Relaxed structures from a DFT study of a Ge dangling bond (backed by three Ge) near the interface of SiO2 on Ge(001)

They can include metastable forms and reference structures, such as a clean host or a free molecule. Learned potentials proposed many of the starting structures, and made any amorphous part.

A reaction's end (FGe96H4O71Si30, net moment 1 μB), relaxed in r2SCAN:
202
Lattice="11.3532 0 0 0 11.3532 0 -0.0758 -0.4005 28.642" pbc="T T T"
O 11.336 5.699 0.387
O 5.638 11.203 0.386
Ge 9.818 10.115 0.633
Ge 6.93 6.86 0.806
Ge 3.711 3.731 0.933
Ge 10.267 4.373 0.891
Ge 6.694 1.108 1.06
Ge 2.037 1.867 1.062
Ge 4.51 10.034 1.076
Ge 1.133 6.795 1.163
Ge 8.434 5.467 2.165
Ge 11.173 8.594 2.155
Ge 0.073 2.729 2.271
Ge 5.673 8.335 2.334
Ge 8.446 11.275 2.28
Ge 5.469 2.749 2.357
Ge 2.757 5.471 2.399
Ge 2.853 11.304 2.36
Ge 9.828 7.024 3.582
Ge 1.34 9.847 3.647
Ge 9.914 1.331 3.655
Ge 7.038 4.109 3.668
Ge 4.204 6.945 3.72
Ge 7.114 9.777 3.729
Ge 1.346 4.111 3.849
Ge 4.229 1.274 3.871
Ge 8.474 2.717 5.096
Ge 5.648 5.539 5.12
Ge 11.243 5.618 5.095
Ge 2.752 8.399 5.081
Ge 8.494 8.363 5.142
Ge 11.305 11.251 5.104
Ge 2.788 2.7 5.231
Ge 5.68 11.183 5.175
Ge 9.855 4.174 6.526
Ge 1.345 6.99 6.537
Ge 7.045 6.965 6.547
Ge 4.184 9.788 6.537
Ge 9.907 9.808 6.54
Ge 1.343 1.285 6.584
Ge 7.085 1.289 6.556
Ge 4.233 4.139 6.577
Ge 11.283 2.749 7.943
Ge 5.609 8.373 7.945
Ge 5.646 2.704 7.978
Ge 2.782 5.562 7.953
Ge 8.45 5.557 7.978
Ge 11.307 8.403 7.986
Ge 2.775 11.214 7.969
Ge 8.485 11.217 7.964
Ge 4.205 1.276 9.382
Ge 9.888 1.317 9.356
Ge 1.368 4.134 9.382
Ge 7.052 4.132 9.404
Ge 4.204 6.97 9.379
Ge 9.874 6.973 9.404
Ge 1.364 9.821 9.413
Ge 7.026 9.797 9.359
Ge 11.29 -0.073 10.795
Ge 2.783 2.692 10.802
Ge 8.473 2.694 10.793
Ge 5.615 5.546 10.802
Ge 11.309 5.547 10.81
Ge 2.805 8.399 10.791
Ge 8.431 8.403 10.804
Ge 5.617 11.201 10.796
Ge 7.053 1.259 12.193
Ge 4.217 4.101 12.211
Ge 9.904 4.084 12.215
Ge 1.391 6.995 12.193
Ge 7.009 6.981 12.236
Ge 4.2 9.801 12.249
Ge 9.829 9.888 12.184
Ge 1.36 1.296 12.264
Ge 11.301 8.499 13.504
Ge 5.655 2.652 13.607
Ge 2.808 5.539 13.592
Ge 8.455 5.511 13.562
Ge 2.754 -0.16 13.678
Ge 8.413 -0.112 13.705
Ge 11.298 2.693 13.718
Ge 5.58 8.382 13.705
Ge 9.924 6.994 14.811
Ge 4.187 1.278 15.042
Ge 7.086 4.07 15.001
Ge 1.345 4.224 15.069
Ge 4.142 6.956 15.114
Ge 1.347 9.763 15.116
Ge 6.982 9.796 15.15
Ge 9.85 1.277 15.169
Ge 0.375 6.187 16.211
Ge 3.049 3.015 16.305
Ge 5.497 5.31 16.339
Ge 8.7 8.463 16.276
Ge 8.794 3.069 16.44
Ge 2.234 7.856 16.363
Ge 5.534 -0.108 16.534
Ge 11.018 10.916 16.513
H 9.874 4.137 16.603
O 9.973 9.533 16.84
O 4.229 4.203 16.9
O 6.629 0.999 17.375
O 2.44 2.335 17.835
O 6.48 5.686 17.783
O 10.847 6.054 17.762
O 8.27 7.67 17.786
H 2.524 8.189 17.824
O 4.589 10.434 17.825
O 8.367 2.723 18.135
O 5.695 8.087 18.131
O 11.292 -0.003 18.22
Si 6.936 7.087 18.466
Si 7.034 1.949 18.625
O 1.239 4.496 18.738
Si 5.162 9.386 18.93
O 5.866 2.987 18.989
Si 2.206 3.27 19.13
Si 0.129 5.582 19.171
O 8.943 10.602 19.33
Si 10.547 10.74 19.53
O 3.553 3.946 19.677
O 6.404 10.004 19.732
O 0.81 6.866 19.89
O 11.054 9.248 19.886
O 7.269 1.11 19.98
O 4.046 8.896 19.972
Si 5.064 3.748 20.145
O 10.371 4.906 20.112
O 7.261 7.021 20.071
Si 7.629 10.911 20.211
O 1.6 2.403 20.351
O 5.591 5.222 20.457
O 10.845 0.369 20.78
Si 0.49 8.185 20.773
O 9.542 2.623 21.22
Si 6.869 5.876 21.164
Si 9.559 4.238 21.331
O 8.05 4.787 21.288
O 1.85 8.885 21.31
Si 3.391 8.403 21.357
O 3.362 6.778 21.479
O 5.118 2.98 21.571
O 1.667 4.549 21.838
O 7.867 10.638 21.779
Si 10.437 1.447 21.904
Si 1.614 2.902 21.898
O 11.05 7.678 22.101
Si 2.662 5.693 22.472
O 0.359 2.172 22.581
O 4.18 9.087 22.596
O 10.289 4.61 22.733
O 6.457 6.374 22.661
O 2.885 2.432 22.76
Si 4.254 3.278 22.912
O 9.666 0.668 23.096
O 3.869 4.84 23.148
Si 8.178 0.057 23.167
O 7.175 1.301 23.394
O 1.756 6.577 23.484
O 4.856 0.155 23.551
Si 0.352 7.4 23.564
Si 4.336 10.024 23.908
Si 5.796 1.281 24.23
O 5.105 2.734 24.151
Si 9.89 5.156 24.196
O 8.303 5.353 24.153
Si 7.021 6.305 24.192
O 0.614 8.837 24.244
O 7.952 10.354 24.367
O 10.666 6.55 24.453
O 7.485 7.794 24.578
O 2.884 10.21 24.581
O 5.461 9.405 24.909
Si 7.061 9.244 25.133
Si 1.625 9.511 25.291
O 10.196 4.148 25.426
O 6.089 5.698 25.395
O 6.082 1.002 25.806
O 8.27 2.451 26.069
O 2.238 8.343 26.237
O 0.784 10.567 26.194
Si 9.17 3.697 26.597
H 9.622 7.933 26.621
O 7.475 9.293 26.709
Si 6.859 2.045 26.775
Si 6.485 4.964 26.81
O 5.978 3.42 26.902
O 8.122 4.913 26.949
F 2.924 4.747 27.184
H 2.574 5.56 27.523
Si 8.629 8.51 27.552
Si 2.44 8.364 27.831
Si 0.802 10.856 27.792
O 9.922 3.247 27.947
O 1.682 0.829 28.053
O 5.902 5.759 28.108
O 7.22 1.43 28.21
O 3.94 8.765 28.244
O 2.024 6.893 28.363
O 10.739 -0.32 28.547
O 1.45 9.498 28.469
O 8.045 7.412 28.565

A reaction's end (FGe96H4O71Si30, net moment 1 μB), relaxed in r2SCAN:
202
Lattice="11.3532 0 0 0 11.3532 0 -0.0758 -0.4005 28.642" pbc="T T T"
F 4.733 3.634 0.202
O 0.024 5.696 0.428
O 5.637 11.277 0.366
Ge 3.035 3.981 0.523
Ge 9.751 10.148 0.647
Ge 6.926 6.854 0.781
Ge 10.254 4.405 0.905
Ge 4.497 10.099 1.023
Ge 6.627 1.218 1.07
Ge 1.923 1.852 1.054
Ge 1.103 6.852 1.237
Ge 8.411 5.477 2.182
Ge 11.111 8.637 2.19
Ge 8.389 -0.021 2.287
Ge 0.006 2.729 2.302
Ge 5.649 8.364 2.272
Ge 2.862 -0.001 2.364
Ge 2.706 5.478 2.438
Ge 5.471 2.774 2.525
Ge 9.8 7.035 3.606
Ge 1.332 9.873 3.641
Ge 9.883 1.328 3.691
Ge 7.082 4.118 3.742
Ge 4.224 6.949 3.693
Ge 7.079 9.789 3.713
Ge 4.202 1.279 3.938
Ge 1.322 4.095 3.87
Ge 5.656 5.558 5.137
Ge 11.233 5.619 5.109
Ge 2.754 8.401 5.062
Ge 8.461 8.38 5.149
Ge 11.302 11.258 5.123
Ge 8.5 2.721 5.165
Ge 5.664 11.167 5.205
Ge 2.754 2.702 5.278
Ge 1.341 7.001 6.533
Ge 9.89 9.816 6.544
Ge 1.321 1.287 6.622
Ge 7.07 1.291 6.573
Ge 4.223 4.155 6.583
Ge 9.872 4.188 6.572
Ge 7.033 6.984 6.572
Ge 4.17 9.773 6.558
Ge 5.634 2.715 7.987
Ge 11.285 2.758 7.985
Ge 2.775 5.577 7.961
Ge 8.444 5.572 7.996
Ge 5.599 8.376 7.974
Ge 11.298 8.411 7.986
Ge 2.766 11.211 7.985
Ge 8.477 11.224 7.98
Ge 4.199 1.281 9.39
Ge 9.879 1.323 9.374
Ge 1.375 4.146 9.404
Ge 7.046 4.139 9.412
Ge 4.196 6.972 9.399
Ge 9.872 6.984 9.415
Ge 1.352 9.824 9.423
Ge 7.021 9.804 9.375
Ge 5.613 -0.143 10.806
Ge 11.285 -0.067 10.807
Ge 2.787 2.698 10.816
Ge 8.466 2.702 10.803
Ge 5.611 5.548 10.814
Ge 11.306 5.558 10.821
Ge 2.797 8.405 10.801
Ge 8.431 8.412 10.817
Ge 7.052 1.265 12.202
Ge 4.221 4.102 12.224
Ge 9.9 4.091 12.22
Ge 1.389 7.003 12.202
Ge 7.007 6.985 12.241
Ge 9.826 9.896 12.197
Ge 1.36 1.301 12.271
Ge 4.194 9.809 12.255
Ge 11.306 8.511 13.511
Ge 5.66 2.655 13.616
Ge 2.807 5.544 13.592
Ge 8.453 5.517 13.568
Ge 2.755 -0.153 13.689
Ge 8.41 -0.104 13.715
Ge 11.296 2.699 13.719
Ge 5.577 8.387 13.705
Ge 9.93 7.001 14.805
Ge 4.197 1.281 15.049
Ge 7.087 4.072 15.01
Ge 1.345 4.227 15.064
Ge 4.139 6.962 15.111
Ge 1.347 9.773 15.129
Ge 6.976 9.797 15.15
Ge 9.852 1.286 15.173
Ge 0.381 6.192 16.201
Ge 3.052 3.018 16.295
Ge 5.487 5.311 16.333
Ge 8.705 8.471 16.261
Ge 8.8 3.076 16.446
Ge 2.237 7.862 16.364
Ge 5.54 -0.107 16.544
Ge 11.016 10.928 16.524
H 9.876 4.15 16.605
O 9.964 9.549 16.84
O 4.22 4.211 16.909
O 6.665 0.979 17.376
O 2.443 2.324 17.819
O 6.471 5.696 17.771
O 10.859 6.052 17.752
O 8.284 7.657 17.761
H 2.529 8.184 17.826
O 4.597 10.453 17.848
O 8.386 2.719 18.141
O 5.716 8.114 18.113
O 11.276 0.005 18.233
Si 6.943 7.095 18.442
Si 7.058 1.933 18.626
O 1.292 4.519 18.704
Si 5.171 9.391 18.939
O 5.878 2.965 18.976
Si 2.21 3.26 19.112
Si 0.159 5.576 19.15
O 8.942 10.568 19.357
Si 10.546 10.725 19.542
O 3.563 3.879 19.71
O 6.398 10.003 19.768
O 0.832 6.859 19.876
O 11.076 9.236 19.874
O 7.291 1.102 19.985
O 7.268 7.023 20.043
O 4.055 8.872 19.969
Si 5.089 3.722 20.142
O 10.41 4.876 20.082
Si 7.634 10.901 20.237
O 1.538 2.408 20.31
O 5.607 5.207 20.427
O 10.841 0.338 20.805
Si 0.505 8.171 20.764
Si 6.887 5.868 21.123
O 9.554 2.61 21.199
O 8.077 4.787 21.24
Si 9.58 4.225 21.298
O 1.863 8.867 21.312
Si 3.402 8.381 21.357
O 3.376 6.755 21.469
O 5.183 2.975 21.578
O 1.669 4.537 21.818
O 7.87 10.641 21.808
Si 10.44 1.442 21.906
Si 1.607 2.891 21.86
O 11.06 7.654 22.084
Si 2.671 5.67 22.456
O 0.368 2.163 22.575
O 6.486 6.38 22.616
O 4.186 9.058 22.601
O 2.903 2.398 22.669
O 10.313 4.597 22.699
Si 4.262 3.245 22.885
O 9.656 0.7 23.113
O 3.868 4.805 23.136
Si 8.175 0.075 23.189
O 7.147 1.301 23.404
O 1.768 6.552 23.473
Si 0.363 7.376 23.547
O 4.852 0.101 23.607
Si 4.356 9.956 23.939
O 8.324 5.325 24.11
Si 7.086 6.338 24.129
O 5.048 2.683 24.156
Si 9.912 5.128 24.166
O 0.626 8.813 24.222
Si 5.778 1.252 24.258
O 10.679 6.524 24.436
O 7.97 10.391 24.41
O 7.612 7.821 24.466
O 2.923 10.102 24.655
O 5.513 9.322 24.891
Si 7.117 9.212 25.11
Si 1.611 9.448 25.316
O 10.229 4.114 25.388
O 6.147 5.812 25.357
O 6.101 1.006 25.832
O 8.332 2.418 26.098
O 0.762 10.536 26.175
O 2.126 8.264 26.297
Si 9.217 3.69 26.585
O 6.039 3.49 26.689
Si 6.554 5.019 26.735
H 9.704 7.938 26.665
O 7.493 9.193 26.695
Si 6.874 2.093 26.756
O 8.186 4.931 26.901
Si 8.66 8.469 27.568
H 2.47 4.095 27.813
Si 0.736 10.838 27.769
O 9.977 3.285 27.946
Si 2.403 8.375 27.879
O 1.593 0.823 28.037
O 5.948 5.786 28.038
O 3.9 8.902 28.167
O 7.164 1.585 28.251
O 10.661 -0.321 28.498
O 1.387 9.511 28.49
O 2.107 6.956 28.558
O 8.12 7.346 28.579

A reaction's end (FGe96H3O71Si30), relaxed in r2SCAN:
201
Lattice="11.3532 0 0 0 11.3532 0 -0.0758 -0.4005 28.642" pbc="T T T"
O 11.332 5.7 0.376
O 5.631 11.219 0.365
Ge 9.817 10.118 0.637
Ge 6.937 6.856 0.8
Ge 10.266 4.38 0.885
Ge 6.71 1.103 1.027
Ge 4.502 10.042 1.038
Ge 1.95 1.81 1.117
Ge 3.57 3.687 1.116
Ge 1.119 6.809 1.149
Ge 8.435 5.473 2.165
Ge 11.16 8.59 2.159
Ge 0.027 2.739 2.308
Ge 5.491 2.743 2.325
Ge 5.65 8.333 2.307
Ge 8.432 11.268 2.282
Ge 2.849 11.279 2.373
Ge 2.679 5.51 2.466
Ge 9.817 7.029 3.59
Ge 9.88 1.328 3.672
Ge 7.027 4.12 3.664
Ge 4.192 6.957 3.728
Ge 1.325 9.837 3.656
Ge 7.085 9.774 3.72
Ge 4.225 1.29 3.853
Ge 1.307 4.112 3.894
Ge 8.448 2.722 5.105
Ge 5.635 5.545 5.122
Ge 11.215 5.624 5.124
Ge 2.742 8.403 5.095
Ge 8.472 8.367 5.139
Ge 11.292 11.251 5.108
Ge 2.777 2.696 5.239
Ge 5.663 11.196 5.169
Ge 9.83 4.176 6.539
Ge 1.336 6.993 6.548
Ge 4.171 9.8 6.539
Ge 9.891 9.808 6.539
Ge 1.331 1.283 6.589
Ge 7.067 1.291 6.562
Ge 4.221 4.142 6.579
Ge 7.032 6.969 6.551
Ge 11.272 2.751 7.944
Ge 5.597 8.381 7.944
Ge 5.633 2.708 7.984
Ge 2.773 5.564 7.959
Ge 8.432 5.562 7.989
Ge 11.293 8.408 7.99
Ge 2.762 11.217 7.977
Ge 8.474 11.22 7.965
Ge 4.194 1.279 9.387
Ge 9.879 1.318 9.357
Ge 1.359 4.135 9.384
Ge 7.039 4.134 9.411
Ge 4.196 6.975 9.38
Ge 9.864 6.976 9.409
Ge 1.352 9.823 9.418
Ge 7.017 9.8 9.36
Ge 5.61 -0.149 10.797
Ge 11.282 -0.069 10.798
Ge 2.773 2.695 10.806
Ge 8.466 2.696 10.795
Ge 5.605 5.551 10.806
Ge 11.302 5.55 10.812
Ge 2.796 8.401 10.794
Ge 8.423 8.407 10.807
Ge 7.048 1.261 12.194
Ge 4.21 4.104 12.213
Ge 9.899 4.085 12.216
Ge 1.385 6.995 12.195
Ge 7.003 6.983 12.238
Ge 4.194 9.803 12.249
Ge 9.823 9.89 12.186
Ge 1.353 1.299 12.266
Ge 11.297 8.501 13.503
Ge 5.65 2.654 13.606
Ge 2.804 5.541 13.596
Ge 8.451 5.514 13.562
Ge 2.751 -0.158 13.677
Ge 8.409 -0.109 13.706
Ge 11.294 2.696 13.72
Ge 5.576 8.385 13.706
Ge 9.923 6.995 14.81
Ge 4.186 1.278 15.043
Ge 7.084 4.069 14.999
Ge 1.343 4.224 15.072
Ge 4.142 6.958 15.116
Ge 1.346 9.763 15.113
Ge 6.981 9.797 15.148
Ge 9.848 1.278 15.17
Ge 0.376 6.189 16.209
Ge 3.051 3.014 16.306
Ge 5.498 5.31 16.338
Ge 8.701 8.466 16.274
Ge 8.791 3.069 16.441
Ge 2.235 7.858 16.363
Ge 5.535 -0.11 16.534
Ge 11.021 10.917 16.509
H 9.87 4.14 16.602
O 9.975 9.535 16.836
O 4.23 4.205 16.899
O 6.631 0.996 17.373
O 2.45 2.334 17.84
O 6.492 5.679 17.778
O 10.851 6.058 17.76
O 8.273 7.673 17.783
H 2.524 8.191 17.824
O 4.595 10.426 17.824
O 8.365 2.724 18.135
O 5.695 8.073 18.134
O -0.043 -0.005 18.213
Si 6.944 7.08 18.464
Si 7.035 1.945 18.625
O 1.244 4.494 18.731
Si 5.173 9.38 18.928
O 5.863 2.979 18.99
Si 2.214 3.274 19.131
Si 0.138 5.583 19.166
O 8.962 10.611 19.321
Si 10.566 10.74 19.525
O 3.558 3.955 19.679
O 6.427 9.994 19.713
O 0.825 6.864 19.884
O 11.069 9.246 19.878
O 7.274 1.104 19.978
O 4.064 8.9 19.981
Si 5.069 3.748 20.145
O 10.378 4.909 20.105
O 7.278 7.012 20.067
Si 7.646 10.906 20.201
O 1.61 2.407 20.354
O 5.606 5.219 20.455
O 10.869 0.365 20.776
Si 0.503 8.183 20.767
O 9.563 2.619 21.208
Si 6.886 5.869 21.161
Si 9.574 4.234 21.324
O 8.063 4.776 21.285
O 1.864 8.882 21.305
Si 3.404 8.4 21.361
O 3.379 6.775 21.477
O 5.123 2.981 21.571
O 1.681 4.551 21.843
O 7.886 10.624 21.767
Si 10.454 1.444 21.898
Si 1.625 2.904 21.902
O 11.063 7.678 22.094
Si 2.677 5.695 22.474
O 0.371 2.169 22.582
O 4.185 9.079 22.605
O 10.312 4.607 22.722
O 6.48 6.368 22.659
O 2.895 2.432 22.766
Si 4.265 3.276 22.917
O 9.676 0.667 23.085
Si 8.19 0.05 23.152
O 3.88 4.839 23.157
O 7.178 1.29 23.363
O 1.773 6.587 23.481
O 4.858 0.144 23.561
Si 0.367 7.409 23.558
Si 4.347 10.01 23.922
O 8.334 5.344 24.146
Si 5.811 1.27 24.22
O 5.118 2.723 24.15
Si 9.921 5.152 24.187
Si 7.055 6.302 24.186
O 0.62 8.85 24.232
O 10.685 6.552 24.445
O 7.968 10.354 24.358
O 7.522 7.792 24.566
O 2.904 10.185 24.612
O 5.486 9.389 24.905
Si 7.086 9.237 25.124
Si 1.622 9.503 25.302
O 10.246 4.143 25.412
O 6.13 5.698 25.394
O 6.135 0.986 25.786
O 8.345 2.424 26.053
O 0.789 10.58 26.192
O 2.186 8.317 26.252
Si 9.224 3.684 26.584
H 9.647 7.928 26.635
Si 6.925 2.026 26.747
O 7.498 9.287 26.701
Si 6.544 4.951 26.797
O 6.065 3.404 26.856
O 8.182 4.906 26.933
Si 8.644 8.506 27.555
Si 2.431 8.358 27.841
Si 0.795 10.86 27.792
O 9.96 3.233 27.945
O 1.659 0.844 28.075
F 3.665 3.728 28.089
O 5.949 5.735 28.095
O 7.271 1.407 28.187
O 3.936 8.82 28.187
O 10.73 -0.316 28.545
O 2.074 6.922 28.45
O 1.445 9.511 28.473
O 8.057 7.414 28.571

A reaction's end (FGe96H4O71Si30, net moment 1 μB), relaxed in HSE06:
202
Lattice="11.3532 0 0 0 11.3532 0 -0.0758 -0.4005 28.642" pbc="T T T"
O 11.308 5.716 0.415
O 5.623 11.202 0.399
Ge 9.829 10.115 0.631
Ge 6.925 6.864 0.807
Ge 10.261 4.377 0.9
Ge 3.698 3.721 0.954
Ge 6.683 1.103 1.055
Ge 2.026 1.861 1.072
Ge 4.505 10.029 1.086
Ge 1.126 6.801 1.157
Ge 8.428 5.47 2.168
Ge 11.172 8.596 2.159
Ge 0.066 2.731 2.278
Ge 5.668 8.33 2.343
Ge 8.442 11.272 2.271
Ge 5.464 2.74 2.364
Ge 2.746 5.477 2.399
Ge 2.847 11.299 2.366
Ge 9.822 7.025 3.582
Ge 9.903 1.33 3.653
Ge 7.029 4.11 3.668
Ge 4.194 6.943 3.725
Ge 1.332 9.847 3.655
Ge 7.112 9.775 3.728
Ge 4.221 1.27 3.876
Ge 1.341 4.113 3.852
Ge 8.465 2.716 5.094
Ge 5.639 5.536 5.121
Ge 11.235 5.619 5.095
Ge 2.744 8.397 5.085
Ge 8.489 8.361 5.143
Ge 11.294 11.252 5.104
Ge 2.781 2.699 5.232
Ge 5.675 11.178 5.175
Ge 9.847 4.171 6.523
Ge 1.337 6.987 6.538
Ge 7.037 6.962 6.545
Ge 4.177 9.785 6.537
Ge 9.899 9.807 6.54
Ge 1.334 1.284 6.583
Ge 7.077 1.287 6.554
Ge 4.225 4.136 6.578
Ge 11.273 2.746 7.94
Ge 5.6 8.368 7.943
Ge 5.638 2.7 7.977
Ge 2.772 5.559 7.952
Ge 8.441 5.553 7.976
Ge 11.298 8.4 7.986
Ge 2.766 11.21 7.965
Ge 8.475 11.215 7.963
Ge 4.196 1.271 9.378
Ge 9.879 1.313 9.355
Ge 1.359 4.13 9.379
Ge 7.043 4.128 9.402
Ge 4.195 6.965 9.378
Ge 9.864 6.969 9.4
Ge 1.355 9.818 9.411
Ge 7.016 9.794 9.356
Ge 11.28 -0.077 10.793
Ge 2.773 2.686 10.796
Ge 8.463 2.689 10.791
Ge 5.605 5.541 10.8
Ge 11.299 5.543 10.805
Ge 2.794 8.393 10.787
Ge 8.421 8.399 10.798
Ge 5.606 11.196 10.794
Ge 7.042 1.254 12.191
Ge 4.207 4.092 12.205
Ge 9.895 4.08 12.21
Ge 1.38 6.988 12.188
Ge 6.999 6.979 12.23
Ge 4.185 9.797 12.245
Ge 9.817 9.881 12.179
Ge 1.351 1.292 12.26
Ge 11.291 8.49 13.497
Ge 5.641 2.646 13.604
Ge 2.796 5.53 13.583
Ge 8.445 5.509 13.553
Ge 2.74 -0.167 13.676
Ge 8.402 -0.12 13.699
Ge 11.288 2.688 13.711
Ge 5.567 8.378 13.696
Ge 9.916 6.986 14.806
Ge 4.174 1.269 15.042
Ge 7.074 4.069 14.99
Ge 1.334 4.215 15.062
Ge 4.131 6.947 15.098
Ge 1.329 9.754 15.108
Ge 6.966 9.791 15.142
Ge 9.844 1.268 15.158
Ge 0.367 6.175 16.206
Ge 3.035 3.005 16.305
Ge 5.481 5.305 16.33
Ge 2.225 7.846 16.346
Ge 8.684 8.456 16.264
Ge 8.787 3.065 16.418
Ge 5.53 -0.108 16.537
Ge 11.002 10.905 16.507
H 9.872 4.133 16.563
O 9.93 9.549 16.823
O 4.223 4.189 16.867
O 6.619 1.004 17.368
O 2.432 2.345 17.841
O 6.439 5.692 17.779
O 10.861 6.037 17.764
O 8.252 7.64 17.755
H 2.521 8.179 17.806
O 4.598 10.438 17.833
O 8.361 2.724 18.108
O 5.698 8.099 18.137
O 11.288 -0.022 18.208
Si 6.923 7.08 18.458
Si 7.041 1.946 18.615
O 1.251 4.501 18.76
Si 5.168 9.393 18.939
O 5.878 2.977 19.004
Si 2.224 3.279 19.139
Si 0.14 5.586 19.177
O 8.956 10.583 19.347
Si 10.557 10.741 19.533
O 3.576 3.962 19.654
O 6.409 10.011 19.738
O 0.81 6.879 19.886
O 11.075 9.261 19.908
O 7.298 1.105 19.961
O 4.057 8.899 19.982
O 10.391 4.914 20.127
O 7.259 7.012 20.059
Si 5.072 3.741 20.151
Si 7.64 10.909 20.212
O 1.647 2.408 20.369
O 5.616 5.202 20.482
O 10.855 0.394 20.761
Si 0.506 8.189 20.783
O 9.555 2.637 21.23
Si 6.888 5.879 21.167
Si 9.579 4.249 21.344
O 8.078 4.807 21.298
O 1.868 8.885 21.315
Si 3.406 8.408 21.368
O 3.378 6.786 21.5
O 5.088 2.966 21.57
O 7.868 10.646 21.78
Si 10.449 1.456 21.896
Si 1.633 2.906 21.914
O 1.695 4.551 21.85
O 11.076 7.681 22.113
Si 2.681 5.696 22.488
O 0.369 2.176 22.575
O 4.193 9.098 22.601
O 10.306 4.614 22.747
O 6.485 6.385 22.661
O 2.884 2.438 22.803
Si 4.256 3.278 22.925
O 9.68 0.667 23.081
Si 8.193 0.059 23.164
O 3.886 4.842 23.16
O 7.191 1.3 23.402
O 1.772 6.574 23.497
O 4.869 0.164 23.554
Si 0.374 7.402 23.574
Si 4.352 10.034 23.911
O 5.127 2.739 24.147
Si 5.811 1.286 24.231
Si 9.908 5.163 24.207
O 8.326 5.371 24.161
Si 7.041 6.317 24.192
O 0.637 8.838 24.251
O 7.973 10.356 24.361
O 10.689 6.552 24.463
O 7.497 7.805 24.578
O 2.903 10.217 24.584
O 5.483 9.419 24.905
Si 7.08 9.254 25.13
Si 1.644 9.521 25.293
O 10.204 4.154 25.436
O 6.112 5.71 25.395
O 6.092 1.014 25.806
O 8.281 2.455 26.084
O 2.259 8.357 26.239
O 0.802 10.577 26.19
Si 9.178 3.702 26.605
H 9.61 7.901 26.636
O 7.497 9.307 26.702
Si 6.864 2.055 26.777
Si 6.5 4.971 26.806
O 5.989 3.431 26.891
O 8.132 4.917 26.953
F 2.769 4.705 27.141
H 2.46 5.534 27.465
Si 8.63 8.512 27.557
Si 2.436 8.362 27.833
Si 0.808 10.861 27.787
O 9.921 3.256 27.958
O 1.678 0.834 28.062
O 5.917 5.756 28.107
O 7.2 1.442 28.215
O 1.99 6.896 28.345
O 3.93 8.738 28.276
O 10.743 -0.329 28.534
O 1.456 9.506 28.464
O 8.018 7.451 28.587
